## scandium tantalate in Cmmm, orthorhombic
DFT (PBE) results
lowest optical phonon at the zone centre (negative if imaginary): -42.91 cm⁻¹

## tetragonal SrC2 in I4/mmm
MACE-MPA-0 (machine-learned potential) results
lowest optical phonon at the zone centre (negative if imaginary): 198.5 cm⁻¹